First-principles data

HSE06 gives interstitial Ga near the a-Al2O3/a-InGaZn4O7 interface (within amorphous Al2O3, 4.6 Å off interface 2, attached to 4 O in charge state q = +3, to 1 O in charge state q = +1) (remark: one site in one model; one charge is only metastable; includes a wider rearrangement of the stack; the defect moves or rebonds away from this site; not converged with the cell's size; its depth differs with its charge; this method missed its lab check; includes rebonding) an energy of the vertical +2 → +3 charge transition level measured from the valence band edge of amorphous InGaZn4O7 of 0.76 eV, an energy gained by relaxing the defect in charge state +3 from the geometry of charge state +2 of 4.53 eV and a ΔQ = (Σ mi ΔR_i²)^½ between charge states +3 and +2 of 41.9 amu^½ Å.